Computed values

formula & system & theory & remark & outward kinetic energy left to the Ru once it has escaped (estimated after a recoil of 8.884 eV) [eV] & outward kinetic energy left to the Ru once it has escaped (estimated after a recoil of 11.75 eV) [eV] \\
\hline
uncovered Ru(10-10) substrate & recoil ejection of Ru from the surface, kick along the outward normal to the Ru atom, which has 10 Ru-Ru bonds to the surface and lies 0.68 Å below the highest atom, 0.92 nm² cell at 0 K & r2SCAN molecular dynamics & not checked against measurements; r2SCAN probably overstates the slab's magnetism & 0.30 & 3.28 \\